Relaxed structures from a DFT study of CHCHN adsorbed on Al-terminated NiAl(100)

They can include metastable forms and reference structures, such as a clean host or a free molecule. Learned potentials proposed many of the starting structures, and made any amorphous part.

A slab (Al48C2H2NNi36), relaxed in rev-vdW-DF2 with the first 48 atoms held:
89
Lattice="10.3862 0 0 -3.9947 9.5872 0 0 0 25" pbc="T T F"
Al 1.997 0.4 6
Al 5.992 1.198 6
Al -0.399 1.997 6
Al 3.595 2.796 6
Al 7.59 3.595 6
Al 1.198 4.394 6
Al 5.193 5.193 6
Al -1.198 5.992 6
Al 2.796 6.791 6
Al 6.791 7.59 6
Al 0.399 8.389 6
Al 4.394 9.188 6
Ni 0 0 7.44
Ni 3.995 0.799 7.44
Ni 7.989 1.598 7.44
Ni 1.598 2.397 7.44
Ni 5.593 3.196 7.44
Ni -0.799 3.995 7.44
Ni 3.196 4.794 7.44
Ni 7.19 5.593 7.44
Ni 0.799 6.392 7.44
Ni 4.794 7.19 7.44
Ni -1.598 7.989 7.44
Ni 2.397 8.788 7.44
Al 1.997 0.4 8.881
Al 5.992 1.198 8.881
Al -0.399 1.997 8.881
Al 3.595 2.796 8.881
Al 7.59 3.595 8.881
Al 1.198 4.394 8.881
Al 5.193 5.193 8.881
Al -1.198 5.992 8.881
Al 2.796 6.791 8.881
Al 6.791 7.59 8.881
Al 0.399 8.389 8.881
Al 4.394 9.188 8.881
Ni 0 0 10.321
Ni 3.995 0.799 10.321
Ni 7.989 1.598 10.321
Ni 1.598 2.397 10.321
Ni 5.593 3.196 10.321
Ni -0.799 3.995 10.321
Ni 3.196 4.794 10.321
Ni 7.19 5.593 10.321
Ni 0.799 6.392 10.321
Ni 4.794 7.19 10.321
Ni -1.598 7.989 10.321
Ni 2.397 8.788 10.321
Al 2.035 0.424 11.784
Al 5.998 1.177 11.767
Al -0.356 1.998 11.785
Al 3.575 2.796 11.768
Al 7.623 3.599 11.759
Al 1.162 4.387 11.781
Al 5.185 5.213 11.761
Al -1.239 5.968 11.781
Al 2.775 6.824 11.772
Al 6.785 7.547 11.779
Al 0.4 8.428 11.778
Al 4.407 9.158 11.772
Ni 5.618 3.195 13.049
Ni 8.026 1.571 13.16
Ni 3.156 4.819 13.163
Ni 0.712 6.436 13.166
Ni -1.608 7.985 13.227
Ni -3.916 9.531 13.172
Ni 4.745 7.163 13.319
Ni 2.423 8.836 13.339
Ni 4.063 0.902 13.357
Ni 1.658 2.45 13.387
Ni -0.817 3.947 13.36
Ni 7.109 5.48 13.381
Al 2.032 0.392 14.618
Al -0.372 1.909 14.613
Al 1.19 4.483 14.625
Al -1.236 5.988 14.614
Al 2.693 6.79 14.606
Al 6.792 7.562 14.614
Al 0.376 8.407 14.607
Al 4.476 9.2 14.61
Al 6.059 1.219 14.707
Al 3.684 2.904 14.675
Al 7.552 3.466 14.651
Al 5.073 5.199 14.663
N 4.648 3.904 15.999
C 6.565 2.396 16.268
C 5.756 3.487 16.649
H 7.344 2.114 16.991
H 6.105 4.13 17.48

A slab (Al48C2H2NNi36), relaxed in rev-vdW-DF2 with the first 48 atoms held:
89
Lattice="10.3862 0 0 -3.9947 9.5872 0 0 0 25" pbc="T T F"
Al 1.997 0.4 6
Al 5.992 1.198 6
Al -0.399 1.997 6
Al 3.595 2.796 6
Al 7.59 3.595 6
Al 1.198 4.394 6
Al 5.193 5.193 6
Al -1.198 5.992 6
Al 2.796 6.791 6
Al 6.791 7.59 6
Al 0.399 8.389 6
Al 4.394 9.188 6
Ni 0 0 7.44
Ni 3.995 0.799 7.44
Ni 7.989 1.598 7.44
Ni 1.598 2.397 7.44
Ni 5.593 3.196 7.44
Ni -0.799 3.995 7.44
Ni 3.196 4.794 7.44
Ni 7.19 5.593 7.44
Ni 0.799 6.392 7.44
Ni 4.794 7.19 7.44
Ni -1.598 7.989 7.44
Ni 2.397 8.788 7.44
Al 1.997 0.4 8.881
Al 5.992 1.198 8.881
Al -0.399 1.997 8.881
Al 3.595 2.796 8.881
Al 7.59 3.595 8.881
Al 1.198 4.394 8.881
Al 5.193 5.193 8.881
Al -1.198 5.992 8.881
Al 2.796 6.791 8.881
Al 6.791 7.59 8.881
Al 0.399 8.389 8.881
Al 4.394 9.188 8.881
Ni 0 0 10.321
Ni 3.995 0.799 10.321
Ni 7.989 1.598 10.321
Ni 1.598 2.397 10.321
Ni 5.593 3.196 10.321
Ni -0.799 3.995 10.321
Ni 3.196 4.794 10.321
Ni 7.19 5.593 10.321
Ni 0.799 6.392 10.321
Ni 4.794 7.19 10.321
Ni -1.598 7.989 10.321
Ni 2.397 8.788 10.321
Al 2.004 0.399 11.754
Al 5.978 1.218 11.779
Al -0.429 2.006 11.755
Al 3.603 2.782 11.782
Al 7.565 3.6 11.792
Al 1.169 4.407 11.773
Al 5.189 5.163 11.777
Al -1.19 6.01 11.806
Al 2.792 6.771 11.761
Al 6.826 7.603 11.768
Al 0.417 8.36 11.782
Al 4.426 9.209 11.752
Ni 1.565 2.403 13.14
Ni 3.988 0.777 13.188
Ni 7.934 1.603 13.218
Ni 3.163 4.74 13.163
Ni 7.152 5.604 13.221
Ni 4.842 7.226 13.165
Ni 2.484 8.761 13.173
Ni 0.075 0.022 13.297
Ni -0.817 4.038 13.339
Ni -1.557 8.079 13.318
Ni 0.838 6.312 13.401
Ni 5.41 3.138 13.515
Al -0.462 2.001 14.54
Al 5.979 1.102 14.639
Al 7.533 3.601 14.599
Al 5.139 5.249 14.61
Al -1.25 6.044 14.641
Al 2.881 6.786 14.574
Al 6.793 7.577 14.617
Al 0.498 8.39 14.599
Al 4.433 9.201 14.598
Al 2.03 0.421 14.697
Al 1.222 4.322 14.74
Al 3.442 2.825 14.898
N 2.579 1.469 16.093
C 2.226 3.76 16.423
C 2.122 2.432 16.9
H 2.26 4.577 17.159
H 1.724 2.17 17.898
